Calculated properties

According to r2SCAN meta-GGA, oxygen interstitial in low-density a-InGaZnO4 with a density of 5.24 g cm⁻³ (charge -2, as an oxide ion, with O bonded to Zn at 1.95 Å, Zn at 1.98 Å, In at 2.10 Å) (remark: a learned potential made the glass) has a highest harmonic frequency from a partial Hessian of the defect atoms only of 566 cm^-1 and an atoms-in-molecules (AIM) charge on that oxygen atom of -1.26 e.